[ωB97M-V//ωB97X-D3(BJ)] gaseous ScH, name: scandium monohydride (remark: a ground state's spin is unsure; spin-contaminated; not a one-electron transition, so may not be a spectrum's first strong band): proportion of Sc 4s character in the vertically ionised molecular orbital = 60 %, proportion of Sc 3d character in the vertically ionised molecular orbital = 26 %, fraction of the orbital vacated by vertical ionization not spanned by the occupied free-atom shells = 12 %, root-mean-square radius of the orbital emptied on vertical ionisation = 1.8 Å
[DD-PBE0 on HSE06 geometries] InGaZnO4 (P2/m), W on In's site next to a vacancy of In, Ga and Zn ordered in rows, charge +1, spin 1/2, on the In site with 6 O at a mean 2.19 Å and the In site with 6 O at a mean 2.19 Å, about C1 symmetry, nucleus: W with 6 O at 1.80 to 2.17 Å, part of the defect, 5.23 Å from the atom with the most spin: site spin magnetisation (Voronoi-cell integration) = 0.000 electrons
[RPBE] Co_Ru at the Σ5(310)[001] STGB in RuAl (CsCl structure), 1.18 solute atoms/nm² (remark: not checked against measurements; the functionals disagree on the sign): E_seg (best site, relative to the matching site in bulk RuAl, negative if bound) = 0.14 eV
[r2SCAN+rVV10] Br/Mo(110) with 7.2 Br atoms nm⁻² adsorbed on the originally clean surface, A = 0.84 nm² per surface cell (remark: from a provisional projection): average ICOHP of the Br-Mo bonds for added Br coordinated to 3 Mo = -1.85 eV, ICOBI_avg (Br–Mo) for added Br with 3 Br–Mo bonds = 0.29
[r2SCAN+rVV10 with HSE06 band edges] hexagonal BN, substitutional Ti on the B site (remark: this method missed its lab check): maximum stable charge state, q_max = 1 e, minimum stable charge q_min = -1 e
[PBEsol ΔSCF on HSE06+D3(BJ) geometries] amorphous HfO2 on monolayer MoS2, Hf atom (bonded to 6 O at 1.99 to 2.27 Å; 2.6 Å from the defect's centre; 5.1 Å into the amorphous HfO2 from the interface) at interstitial H (charge +1; 5.9 Å into the amorphous HfO2 from the interface) in a stack (remark: atoms' shifts narrowly missed their lab check; one small model of the interface; the frozen core made Hf's shifts 21% too large in test molecules): E_B(Hf 4f, with defect) − E_B(Hf 4f, same atom without defect) = 0.43 eV, initial-state part of the defect-induced Hf 4f BE shift (same atom, with vs. without the defect) = 0.45 eV, final-state contribution to the Hf 4f core-level shift relative to the same atom without the defect = -0.02 eV
[a collision-limit estimate on PBE0-D3(BJ) with Lindemann falloff] gas-phase reaction Ru(CH2CHCHCH2)(PhEt) → Ru(PhEt) + CH2CHCHCH2, PhEt: ethylbenzene (remark: not checked against measurements; the products need a change of spin): common logarithm of an upper bound to k in s⁻¹ at 300 °C, N2 bath gas at 100 Pa = -10.8
[DFT (r2SCAN)] Cl segregant at the coincidence interface between Ir(111) and β-Si3N4(0001), solute coverage 1 atom per 1.60 nm², 25:3 coincidence cell, 30° rotation, Si3N4 strained 3.2% and 3.2% (remark: not checked against measurements; an idealized interface, with no sites tried inside the Si3N4; may not be fully relaxed; includes a transfer of charge that parted faces wouldn't have): E_seg,FS (solute, bulk Ir substitutional site to Si3N4 fracture surface, negative if bound) = -6.56 eV